DFT results

Calculations on YBiOS2 (Ima2) with mBEEF (remark: doubtful: the cell and its end members may not have kept one structure) yield an energy of mixing ΔE_mix (reference states: Bi2OS2 and Y2OS2, both in space group Ibam) of -2.096 meV atom⁻¹.